When a neutral missing vanadium atom (site 3 of 3) in V5Al2C3 [#166] (40-atom cell) is calculated with r2SCAN, the average outward movement of the atoms coordinating the defect site is -0.011 Å and the maximum displacement of a host atom from its unrelaxed position is 0.067 Å.
When a neutral Pt vacancy (site 2 of 4) in Ta2Pt9In [P4/mmm] (24-atom cell) is calculated with r2SCAN, the average outward movement of the atoms coordinating the defect site is -0.049 Å and the maximum displacement of a host atom from its unrelaxed position is 0.081 Å.
We ran r2SCAN+D3(BJ) on a neutral selenium antisite on the tungsten site in TaWS2Se2 [#156] (24-atom cell) and found that its average outward movement of the atoms coordinating the defect site is 0.103 Å and its maximum displacement of a host atom from its unrelaxed position is 0.183 Å.
We ran r2SCAN on a neutral Fe vacancy in Cu3FeSe4 [P-43m] (32-atom cell) and found that its average outward movement of the atoms coordinating the defect site is -0.064 Å and its maximum displacement of a host atom from its unrelaxed position is 0.079 Å.
When a neutral missing nitrogen atom (next to 3 Mg, 2 Ta and 1 Ti) in Mg4Ta3TiN8 [#166] (32-atom cell) is calculated with r2SCAN, the average outward movement of the atoms coordinating the defect site is 0.037 Å and the maximum displacement of a host atom from its unrelaxed position is 0.051 Å.
When a neutral missing indium atom (next to 4 P) in In3Ga4P3As4 [#160] (42-atom cell) is calculated with r2SCAN, the average outward movement of the atoms coordinating the defect site is -0.168 Å and the maximum displacement of a host atom from its unrelaxed position is 0.242 Å.
When a neutral Ge-on-Sn antisite (site 2 of 2) in SnGe2Si2 [Imm2] (30-atom cell) is calculated with r2SCAN, the average outward movement of the atoms coordinating the defect site is -0.133 Å and the maximum displacement of a host atom from its unrelaxed position is 0.136 Å.
When a neutral Ga vacancy in TlGaF6 [R-3] (32-atom cell) is calculated with r2SCAN, the average outward movement of the atoms coordinating the defect site is -0.025 Å and the maximum displacement of a host atom from its unrelaxed position is 0.777 Å.
When a neutral missing nitrogen atom (site 4 of 6) in ordered In0.375Ga0.625N [#8] (32-atom cell) is calculated with r2SCAN, the average outward movement of the atoms coordinating the defect site is -0.055 Å and the maximum displacement of a host atom from its unrelaxed position is 0.219 Å.
When a neutral boron antisite on the silicon site in Co5B2Si [#69] (32-atom cell) is calculated with r2SCAN, the average outward movement of the atoms coordinating the defect site is -0.071 Å and the maximum displacement of a host atom from its unrelaxed position is 0.128 Å.
We ran PBEsol on a neutral missing selenium atom in LiCd2AlSe4 [#82] (40-atom cell) and found that its average outward movement of the atoms coordinating the defect site is -0.354 Å and its maximum displacement of a host atom from its unrelaxed position is 0.771 Å.
We ran r2SCAN on a neutral missing magnesium atom in MgRh2NiC [#123] (30-atom cell) and found that its average outward movement of the atoms coordinating the defect site is -0.002 Å and its maximum displacement of a host atom from its unrelaxed position is 0.027 Å.
When a neutral missing carbon atom in Sc4CNSe2 [#10] (32-atom cell) is calculated with r2SCAN, the average outward movement of the atoms coordinating the defect site is 0.140 Å and the maximum displacement of a host atom from its unrelaxed position is 0.150 Å.
We ran HSE06 on a neutral gallium antisite on the aluminum site (site 2 of 2) in GaAl2B3N6 [#6] (24-atom cell) and found that its average outward movement of the atoms coordinating the defect site is 0.040 Å and its maximum displacement of a host atom from its unrelaxed position is 0.046 Å.
When a neutral missing antimony atom (site 2 of 5) in In5Ga2As2Sb5 [#160] (42-atom cell) is calculated with r2SCAN, the average outward movement of the atoms coordinating the defect site is -0.740 Å and the maximum displacement of a host atom from its unrelaxed position is 2.923 Å.
We ran r2SCAN on a neutral In-on-Si antisite in Cu2In2SiS6 [Cc] (44-atom cell) and found that its average outward movement of the atoms coordinating the defect site is 0.215 Å and its maximum displacement of a host atom from its unrelaxed position is 1.042 Å.
When a neutral missing sulfur atom (site 3 of 4) in MgZn7S4Se4 [#156] (48-atom cell) is calculated with r2SCAN, the average outward movement of the atoms coordinating the defect site is -0.281 Å and the maximum displacement of a host atom from its unrelaxed position is 0.738 Å.
When a neutral missing calcium atom in SrCa2LaNi [#123] (30-atom cell) is calculated with r2SCAN, the average outward movement of the atoms coordinating the defect site is 0.078 Å and the maximum displacement of a host atom from its unrelaxed position is 3.552 Å.
When a neutral Ag-on-Ru antisite (next to 2 Co, 4 Nb and 6 Ru) in Nb3Ru5Co2Ag2 [Pm] (24-atom cell) is calculated with PBEsol, the average outward movement of the atoms coordinating the defect site is 0.039 Å and the maximum displacement of a host atom from its unrelaxed position is 0.122 Å.
We ran r2SCAN on a neutral missing titanium atom in ordered Zr0.5Ti0.5As [#160] (28-atom cell) and found that its average outward movement of the atoms coordinating the defect site is 0.003 Å and its maximum displacement of a host atom from its unrelaxed position is 0.143 Å.
When a neutral In vacancy (site 1 of 3) in Ca2AgIn8 [P4/mmm] (33-atom cell) is calculated with r2SCAN, the average outward movement of the atoms coordinating the defect site is -0.047 Å and the maximum displacement of a host atom from its unrelaxed position is 0.181 Å.
We ran r2SCAN on a neutral missing mercury atom in HgMnF6 [#148] (32-atom cell) and found that its average outward movement of the atoms coordinating the defect site is 0.047 Å and its maximum displacement of a host atom from its unrelaxed position is 0.088 Å.
When a neutral missing chlorine atom in Fr2AgSbCl6 [#225] (30-atom cell) is calculated with r2SCAN, the average outward movement of the atoms coordinating the defect site is -0.099 Å and the maximum displacement of a host atom from its unrelaxed position is 0.373 Å.
When a neutral Ag-on-Ni antisite in Ni3AgIn2 [P-6m2] (36-atom cell) is calculated with r2SCAN, the average outward movement of the atoms coordinating the defect site is 0.084 Å and the maximum displacement of a host atom from its unrelaxed position is 0.156 Å.
When a neutral missing oxygen atom (next to 2 Cd and 2 Zn) in ordered Cd0.5Zn0.5O [#65] (32-atom cell) is calculated with r2SCAN, the average outward movement of the atoms coordinating the defect site is -0.132 Å and the maximum displacement of a host atom from its unrelaxed position is 0.340 Å.
We ran r2SCAN on a neutral chlorine antisite on the thallium site in TlO3Cl [#160] (35-atom cell) and found that its average outward movement of the atoms coordinating the defect site is 0.363 Å and its maximum displacement of a host atom from its unrelaxed position is 0.504 Å.
When a neutral missing gallium atom (site 1 of 2) in MgGa3 [#139] (36-atom cell) is calculated with r2SCAN, the average outward movement of the atoms coordinating the defect site is -0.057 Å and the maximum displacement of a host atom from its unrelaxed position is 0.153 Å.
When a neutral missing silicon atom (next to 1 Ge and 3 Sn) in ordered Si0.5Ge0.25Sn0.25 [#164] (32-atom cell) is calculated with r2SCAN, the average outward movement of the atoms coordinating the defect site is -0.171 Å and the maximum displacement of a host atom from its unrelaxed position is 0.178 Å.
We ran r2SCAN on a neutral niobium antisite on the molybdenum site in TiMo2NbC4 [#2] (32-atom cell) and found that its average outward movement of the atoms coordinating the defect site is 0.010 Å and its maximum displacement of a host atom from its unrelaxed position is 0.057 Å.
When a neutral missing copper atom in Ni3Cu [#44] (36-atom cell) is calculated with PBEsol, the average outward movement of the atoms coordinating the defect site is -0.037 Å and the maximum displacement of a host atom from its unrelaxed position is 0.054 Å.
When a neutral copper antisite on the arsenic site in CaCu6As2 [#123] (36-atom cell) is calculated with r2SCAN, the average outward movement of the atoms coordinating the defect site is -0.029 Å and the maximum displacement of a host atom from its unrelaxed position is 0.357 Å.
When a neutral missing boron atom (site 2 of 6) in Na3B20 [#65] (46-atom cell) is calculated with r2SCAN, the average outward movement of the atoms coordinating the defect site is 0.078 Å and the maximum displacement of a host atom from its unrelaxed position is 0.154 Å.